At the r²SCAN level, Ca₂Pt₄Zn₃Ge (space group P4̄m2) shows a Ge 4p orbital occupancy per atom of 3.2 and an EF-referenced center of mass of the occupied Ge 4p partial DOS of -3.96 eV.
According to r²SCAN, Ti₃Au₄ (space group I4/mmm) has a normalized volume derivative of the magnetic moment, (V/M)(dM/dV) of 2.34 and an incompressibility K of 159 GPa.
At the r²SCAN level, Y2CuAu4Ga3 (space group P-4m2) shows an Y 4d orbital occupancy per atom of 2.0, an EF-referenced center of mass of the occupied Y 4d partial DOS of -2.42 eV, a Cu 3d orbital occupancy per atom of 9.7, an EF-referenced center of mass of the occupied Cu 3d partial DOS of -2.54 eV, an Au 5d orbital occupancy per atom of 9.5 and an EF-referenced center of mass of the occupied Au 5d partial DOS of -5.28 eV.
According to r²SCAN, La₂MnPd₃P₄ (space group P4̄m2) has an EFG tensor eigenvalue Vzz for La of 1.20 ×10²¹ V/m², a ηQ(La) of 0.53, an absolute value of eQV_zz/h at the lanthanum nucleus of 5.97 MHz, a maximum lanthanum nuclear quadrupole resonance (NQR) frequency of 1.24 MHz, an EFG tensor eigenvalue Vzz for Mn of 0.67 ×10²¹ V/m² and a ηQ(Mn) of 0.00.
At the r2SCAN+U level, Sr2CoF6 (space group P21/c) shows an average QTAIM charge of Sr of 1.73 e, an average QTAIM charge of Co of 1.49 e and an average QTAIM charge of F of -0.83 e.
At the HSE level, Ce₄UN₅ (space group I4/mmm) shows a calculated band gap of 0.00 eV.
At the HSE level, Ca2FeIrO6 (space group C2/m) shows a calculated band gap of 0.00 eV.
At the r²SCAN level, Zn₂AsCl (space group I4̄2d) shows an EFG tensor eigenvalue Vzz for Zn of -13.2 ×10²¹ V/m², a ηQ(Zn) of 0.26, an absolute value of eQV_zz/h at the zinc nucleus of 38.9 MHz, a maximum zinc nuclear quadrupole resonance (NQR) frequency of 11.5 MHz, an EFG tensor eigenvalue Vzz for As of -0.25 ×10²¹ V/m² and a ηQ(As) of 0.00.